Computed values

Formula	Space group	Functional	Average volume per atom [Å3/atom]
CdZnSeTe	No. 156	PET-MAD-S 1.6 (machine-learned potential)	28.7
Sc<sub>2</sub>C	No. 227	DFT-PBEsol	17.2